First-principles data

ordered HfSe₀.₇₅Te₁.₂₅ (P3m1, No. 156); PBE+D3(BJ); lattice parameter a 3.810 Å; unit-cell edge length c 25.78 Å